Simulation summary

Within DFT (PBEsol), Fe2Ga3 [P-3m1] is found to have an orbital moment of the most magnetic element of 0.067 μB, a Poisson's ratio (Hill average) of 0.287, a longitudinal speed of sound in a polycrystal of 5.204 km/s, a transverse speed of sound in a polycrystal of 2.846 km/s and an elastic Debye temperature of 391.0 K.
Heusler Co2FeSi (ε_[111] = +3%, uniaxial) was studied in DFT (PBEsol), where its orbital moment of the most magnetic element equals 0.071 μB, its energy relative to the unstrained cell equals 9.577 meV/atom and its uniaxial stress, positive in tension equals 9.290 GPa.
Within DFT (PBEsol), SrMnSi [P4/nmm, tetragonal] is found to have an orbital moment of the most magnetic element of 0.028 μB, a Poisson's ratio (Hill average) of 0.211, a longitudinal speed of sound in a polycrystal of 4.035 km/s, a transverse speed of sound in a polycrystal of 2.442 km/s and an elastic Debye temperature of 281.8 K.
MnPd2Ga [I4/mmm] was studied in DFT (PBEsol), where its orbital moment of the most magnetic element equals 0.025 μB.
Within DFT (PBEsol), CoNi2Cd [P4/mmm, tetragonal] is found to have an orbital moment of the most magnetic element of 0.082 μB.
Within DFT (PBEsol), VMnCoPt [Pmmm, orthorhombic] (remark: doubtful) is found to have an orbital moment of the most magnetic element of 0.024 μB, a shear modulus (Hill average) of 155.6 GPa, a Young's modulus (Hill average) of 383.4 GPa, a Poisson's ratio (Hill average) of 0.232, a longitudinal speed of sound in a polycrystal of 6.016 km/s and a transverse speed of sound in a polycrystal of 3.554 km/s.
Mn6CN2 [P-31m] (at 5 GPa) was studied in DFT (r2SCAN) (remark: doubtful), where its orbital moment of the most magnetic element equals 0.015 μB.
Within r2SCAN+rVV10, MnPt2PdCo2 [P4mm, tetragonal] (remark: doubtful) is found to have an orbital moment of the most magnetic element of 0.012 μB.
Within r2SCAN+rVV10, Co2Ag3Al3 [P4/mmm, tetragonal] (under 10 GPa) (remark: doubtful) is found to have an orbital moment of the most magnetic element of 0.033 μB.
Within DFT (PBEsol), full-Heusler ZrCo2Ga [Fm-3m] (+1% biaxial strain in the (001) plane) is found to have an orbital moment of the most magnetic element of 0.021 μB, an energy relative to the unstrained cell of 2.010 meV/atom and a mean in-plane stress, positive in tension of 2.504 GPa.
gamma′-AlCo3 (-1.5% isotropic strain within the (001) plane) was studied in DFT (PBEsol), where its orbital moment of the most magnetic element equals 0.080 μB, its energy relative to the unstrained cell equals 1.535 meV/atom and its mean in-plane stress, positive in tension equals -1.552 GPa.
MnTeS2 [R-3m, rhombohedral] (+2% isotropic strain within the (0001) plane) was studied in DFT (PBEsol), where its orbital moment of the most magnetic element equals 0.008 μB, its energy relative to the unstrained cell equals 7.147 meV/atom and its mean in-plane stress, positive in tension equals 2.903 GPa.
Within DFT (PBEsol), CuCo2Ni [I-4m2, tetragonal] is found to have an orbital moment of the most magnetic element of 0.076 μB, a shear modulus (Hill average) of 92.75 GPa, a Young's modulus (Hill average) of 243.5 GPa, an elastic constant C11 of 281.4 GPa, an elastic constant C12 of 176.5 GPa and an elastic constant C13 of 186.5 GPa.